rSCAN run on Mo6SbAs in Pm-3, No. 200 finished: density of states within about 0.4 eV of the Fermi level = 0.658 states/eV per atom
revTPSS run on RuWO5 in Pmma finished: density of states within about 0.4 eV of the Fermi level = 0.195 states/eV per atom
rMGGAC run on NbWSe4 in Cm finished: density of states within about 0.4 eV of the Fermi level = 0.387 states/eV per atom
OFR2 run on BaMg2LaCo in P4/mmm finished: density of states within about 0.4 eV of the Fermi level = 0.732 states/eV per atom